Calculated properties

Q: What does r²SCAN+rVV10 on rescaled r²SCAN geometries give for Br trapped at a vacancy of Al in Al3Sc (space group Pm-3m) (Br next to 4 Sc and 8 Al, including the vacancy's formation, Br taken from HBr with release of H2, removed Al referred to the pure element) (remark: not checked against measurements)?
A: The E_sol (no ZPE) is 2.44 eV and the impurity solution energy after r2SCAN zero-point correction is 2.42 eV.

Q: What does rev-vdW-DF2 give for Pd in place of one Al atom 2.3 Å below the Al-terminated θ-CuAl2(001) surface (remark: this method missed its lab check on pure metals)?
A: The reaction energy ΔE for host + Pd(s) → Pd-substituted host + Al(s) is -0.82 eV and the ΔE_seg (this site minus the equivalent site at 4.7 Å depth) is -0.02 eV.

Q: What does r²SCAN give for the Li–In complex (Li_i–In_Ga) in monoclinic Ga2O3 (defect charge +1, Ga site with CN = 6, host d(Ga–O) = 1.94–2.07 Å) (remark: such values missed their lab check)?
A: The initial-state chemical shift of the oxygen 1s binding energy for one atom 3.2 Å from the centre of the defect, referenced to the perfect lattice is 0.16 eV, the initial-state chemical shift of the oxygen 1s binding energy for one atom 3.3 Å from the centre of the defect, referenced to the perfect lattice is 0.22 eV, the initial-state chemical shift of the oxygen 1s binding energy for one atom 3.4 Å from the centre of the defect, referenced to the perfect lattice is 0.51 eV, the initial-state chemical shift of the oxygen 1s binding energy for one atom 3.8 Å from the centre of the defect, referenced to the perfect lattice is 0.53 eV, the initial-state chemical shift of the oxygen 1s binding energy for one atom 4.0 Å from the centre of the defect, referenced to the perfect lattice is 0.25 eV and the initial-state chemical shift of the oxygen 1s binding energy for one atom 4.5 Å from the centre of the defect, referenced to the perfect lattice is 0.36 eV.

Q: What does RPBE//rev-vdW-DF2 give for the reaction Co(iPr-amd)2* → Co(CH3CH(CH3)NC(CH2)NCH(CH3)CH3)(iPr-amd)* + H* on Si-terminated CoSi2(111) precovered with 0.7 iPr-amd per nm² (1.49 nm² cell, iPr-amd: N,N'-diisopropylacetamidinate) (remark: the barrier may be far too high, as the path may not begin at the reactant's lowest pose; may be bound too weakly, as this method favours another spin; the reactant is unbound in this method, so this means little; the top lies below the separated reactants or products)?
A: The activation energy (E_a) relative to the adsorbed reactant state is -0.95 eV.

Task: estimate the LAK with a full core hole on r²SCAN geometries result for an O atom (neighbours Zn at 1.85 Å (which has 4 O), Zn at 1.87 Å (4 O), Zn at 1.89 Å (4 O)) in amorphous In-Zn oxide (In:Zn = 1:3) (defect-free, quenched sample 6, 1 eV broadening, energy scale calibrated to ZnO's measured peak) (remark: not checked against measurements; a learned potential made the glass).
Answer: σ_peak (O K-edge absorption, 1st of 3 peaks) 0.95 Mb, σ_peak (O K-edge, 2nd of 3 peaks) 0.68 Mb and O K-edge XANES intensity at the top of peak 3 of 3 (as a cross section) 0.54 Mb

Q: What does HSE06 give for the Hf–C complex (Hf_Al–C_Al) in corundum (Al2O3) (ground-state configuration in each charge state) (remark: not checked against measurements)?
A: The trace of the relaxation volume tensor for q = +2, E_F at the VBM is 13.2 Å3, the relaxation volume for q = +2, E_F at the CBM is 29.7 Å3, the change in formation energy per unit tensile biaxial strain in the (001) plane for charge state +2 with the Fermi level at the valence band maximum is -95 meV/% and the strain derivative of the defect formation energy under uniaxial tension along [100], charge state +2, Fermi level at the VBM is -33 meV/%.

Task: estimate the r²SCAN+rVV10 result for a surface O atom (bonded to H and Si, and to Nb of the adsorbate; donating an H bond to O; 0.1 Å below the adsorbate-free surface's top heavy atom) beside intact adsorbed NbCl5 on Si(100)-2×1 surface saturated with H–Si–Si–OH dimers, all oriented the same way within a row (θ = 0.85 nm⁻²) (remark: the surface is metastable, as it has a lower form).
Answer: bond length d(O-H) 0.99 Å, bond length d(O-Si) 1.73 Å, d(O–Nb_ads) 2.19 Å and H-to-acceptor separation in the H bond donated to oxygen 1.75 Å

Task: estimate the HSE06 result for complex of one oxygen vacancy and 2 hydrogen atoms near the a-Al2O3/a-SiO2 interface (z = 2.6 Å into amorphous Al2O3, with z = 0 at interface 1) (remark: one site in one model; a metastable level; the passivant doesn't stay bonded at the defect; includes a wider rearrangement of the stack; this method missed its lab check).
Answer: (+3/+2) charge transition level above the a-Al2O3 VBM 0.13 eV and (+2/+1) charge transition level above the a-Al2O3 VBM 4.66 eV

Q: What does RPBE//r²SCAN+rVV10 give for the reaction O-H* + O-SiH(NMe2)2* → (O)2SiH(NMe2)* + HNMe2 (later ligand exchange; following O-H* + SiH(NMe2)3 → O-SiH(NMe2)2* + HNMe2; the grafted Si is bonded to one O of the surface) on hydroxylated monoclinic HfO2(-111) surface bearing 2.3 terminal OH and 2.3 bridging OH per nm² (computational cell spanning 1.31 nm^2) (remark: not checked against measurements)?
A: The best-site reaction energy to the separated products is -0.54 eV.

Task: estimate the r²SCAN result for Ge segregated to the coincidence interface between Ru(0001) and Ta-terminated TaN(0001) in the WC structure (1 solute per 1.01 nm², 16:13 surface unit cell match, twist angle 13.9°, TaN strain 2.2% and 2.2%) (remark: not checked against measurements; an idealized interface, with no sites tried inside the TaN; the host has moments that may be an artifact; the conductor would break within itself first).
Answer: free-surface segregation energy of a substitutional solute in bulk ruthenium, segregated to the TaN fracture surface (negative if bound) -1.49 eV

Task: estimate the transition-state theory on PBEsol with r²SCAN+rVV10's prefactor result for a single Ag adatom on bare InP(110) (remark: the same calculation in r2SCAN+rVV10 missed its lab check on barriers).
Answer: single-path hopping rate in the most favourable direction at 25 °C 1.6e+08 s⁻¹, single-path hopping rate in the most favourable direction at 100 °C 9.9e+08 s⁻¹, single-path hopping rate in the most favourable direction at 250 °C 7.8e+09 s⁻¹ and single-path hopping rate in the most favourable direction at 400 °C 2.5e+10 s⁻¹

Task: estimate the HSE06 on r²SCAN geometries result for an O atom (bonded to 1 In, 1 Ga and 1 Zn; to 2 In, 1 Ga and 1 Zn without the defect; 2.64 Å from the defect) at an O vacancy holding two H (charge 0; as two H on metals; the missing O was bonded to 2 In and 1 Ga; nearest metals In at 1.8 Å, Ga at 2.0 Å, In at 2.9 Å, Zn at 3.1 Å and In at 3.3 Å) in amorphous In-Ga-Zn oxide (In:Ga:Zn = 3:1:1) (remark: such values missed their lab check; a learned potential made the glass; includes a lasting rearrangement of the glass).
Answer: ¹⁷O quadrupolar coupling constant C_Q 5.56 MHz